clean Cu(100), ordered monolayer of the carboxylic acid C11H5F17O2 (R-COOH → RCOO* + ½ H2, R = 1H,1H,2H,2H-perfluorodecyl), molecular coverage 2.63 nm⁻², 1 per periodic cell | r2SCAN+rVV10 on rev-vdW-DF2 geometries (remark: not checked against measurements) | average reaction energy per adsorbate (uncoated surface and gas as reference, negative = favourable) -2.01 eV | substrate work function before coating 4.67 eV
clean (0001) facet of α-phase Al2O3, ordered monolayer of the carboxylic acid C12H24O3 (R-COOH → RCOO* + H*, R = 11-hydroxyundecyl, H* on a surface anion), molecular coverage 2.56 nm⁻², 1 per periodic cell | BEEF-vdW on rev-vdW-DF2 geometries (remark: not checked against measurements) | average reaction energy per adsorbate (uncoated surface and gas as reference, negative = favourable) -2.91 eV
bare (101)-oriented anatase TiO2 substrate, ordered monolayer of the amine C12H27N (R-NH2 → RNH2*, R = dodecyl), molecular coverage 5.17 nm⁻², 2 per periodic cell | optB88-vdW on rev-vdW-DF2 geometries (remark: not checked against measurements) | average reaction energy per adsorbate (uncoated surface and gas as reference, negative = favourable) -2.51 eV
clean W(110), ordered monolayer of the thiol C12H10S (R-SH → RS* + ½ H2, R = biphenyl-4-yl), molecular coverage 3.54 nm⁻², 1 per periodic cell | BEEF-vdW on rev-vdW-DF2 geometries (remark: not checked against measurements) | average reaction energy per adsorbate (uncoated surface and gas as reference, negative = favourable) -2.60 eV | substrate work function before coating 5.05 eV
unmodified HfO2(001) in the monoclinic phase, ordered monolayer of the phosphonic acid C12H11O3P (R-PO(OH)2 → RPO3H* + H*, R = biphenyl-4-yl, H* on a surface anion), molecular coverage 2.53 nm⁻², 2 per periodic cell | r2SCAN+rVV10 on rev-vdW-DF2 geometries (remark: not checked against measurements; protons moved, so the layer isn't quite the equation's product; includes a rearrangement of the surface) | average reaction energy per adsorbate (uncoated surface and gas as reference, negative = favourable) -4.76 eV
hydroxylated (0001) surface of α-quartz SiO2 (geminal silanols, 9.7 OH/nm²), ordered monolayer of the aminosilane C16H34F3NSi (O-H* + R-SiMe2(NMe2) → O-SiMe2R* + HNMe2, R = 12,12,12-trifluorododecyl), molecular coverage 3.25 nm⁻², 2 per periodic cell | r2SCAN+rVV10 on rev-vdW-DF2 geometries (remark: not checked against measurements) | average reaction energy per adsorbate (uncoated surface and gas as reference, negative = favourable) -1.10 eV
unmodified WO3(001) in the monoclinic phase, ordered monolayer of the phosphonic acid C4H11O3P (R-PO(OH)2 → RPO3H* + H*, R = butyl, H* on a surface anion), molecular coverage 1.84 nm⁻², 1 per periodic cell | optB88-vdW on rev-vdW-DF2 geometries (remark: not checked against measurements; protons moved, so the layer isn't quite the equation's product) | average reaction energy per adsorbate (uncoated surface and gas as reference, negative = favourable) -2.64 eV
clean Ru(0001), ordered monolayer of the carboxylic acid C11H5F17O2 (R-COOH → RCOO* + ½ H2, R = 1H,1H,2H,2H-perfluorodecyl), molecular coverage 2.27 nm⁻², 1 per periodic cell | optB88-vdW on rev-vdW-DF2 geometries (remark: not checked against measurements) | average reaction energy per adsorbate (uncoated surface and gas as reference, negative = favourable) -2.29 eV